At the Boltzmann equation in PET-MAD, on a structure that the potential relaxed and DFT didn't, with Al's mass set to 39.5 level, AlPON2 (C2/m, No. 12) (temperature: 300, grain: 20, mass of: Al, mass: 39.5) shows a mean lattice thermal conductivity in grains of 20 nm at 300 K by the Boltzmann equation in a learned potential, with one element's mass changed of 12.77 W/(m K).
At the Boltzmann equation in PET-MAD, on a structure that the potential relaxed and DFT didn't, with In's mass set to 69.7 level, InAlO3 (P63/mmc) (temperature: 300, grain: 20, mass of: In, mass: 69.7) shows a mean lattice thermal conductivity in grains of 20 nm at 300 K by the Boltzmann equation in a learned potential, with one element's mass changed of 10.13 W/(m K).